Simulation summary

Within r2SCAN meta-GGA, Cr<sub>4</sub>KS<sub>8</sub> in R-3m, No. 166 is found to have a density of 2.76 g/cm³, an energy above competing phases of 90 meV/atom, a cohesive energy of 3.89 eV/atom and a states at Fermi level of 0.47 per eV per atom. B<sub>5</sub>I<sub>49</sub>Nd<sub>6</sub>Y<sub>6</sub> in C2, No. 5 was studied in r2SCAN meta-GGA (remark: 4f levels left out), where its theoretical band gap equals 2.83 eV. The (111) surface of Ni2CoSi in P4/mmm (slab: large) was studied in learned potential, on a structure that it relaxed and DFT didn't, where its adsorption energy of C by a learned potential, on a structure that it relaxed and DFT didn't equals 2.33 eV, its adsorption energy of O by a learned potential, on a structure that it relaxed and DFT didn't equals -0.20 eV and its adsorption energy of C less that of O by a learned potential, on a structure that it relaxed and DFT didn't equals 2.53 eV. Within r2SCAN meta-GGA, C<sub>6</sub>Pb<sub>2</sub>ScZr<sub>6</sub> in R-3m, No. 166 is found to have an energy of formation of -0.77 eV per atom. Within r2SCAN+rVV10, Al<sub>6</sub>ClN<sub>5</sub>O in Cc, No. 9 is found to have an energy of formation of -1.76 eV per atom. the (112) Au<sub>5</sub>Cu<sub>2</sub>Pt surface in P4/mmm, No. 123 was studied in r2SCAN meta-GGA, where its work function equals 5.18 eV. Cs2NiPt3Ge4 in P1 was studied in r2SCAN meta-GGA, where its net moment equals 0.00 μB per atom. Within r2SCAN+rVV10, Cl<sub>5</sub>Pu in C2/c, No. 15 (remark: the magnetic order is undecided) is found to have a largest atomic moment of 3.24 μB, a magnetisation of 0.21 T and a lead of parallel spins over the best other order of 0.0 meV per magnetic atom.